First-principles data

Calculations on the (0001) surface of NbNi3 in R-3m (6.4 Å film) with EV93 yield a theoretical E_gap of 0.00 eV.

Calculations on a neutral zinc vacancy defect (site 2 of 2) in Mg3Zn4O7 in Imm2, #44 (28-atom cell) with MS1 yield a total spin moment ms of the cell of 2 Bohr magnetons and a largest local spin magnetic moment μ_spin of 0.390 Bohr magnetons.

Calculations on Fe13Ga3 in Amm2, #38 with r2SCAN yield an average volume per atom of 12.1 Å^3/atom.

With HSE06, we obtain for La2Ir3Hg in R-3m, #166 an E_form of -0.55 eV atom⁻¹.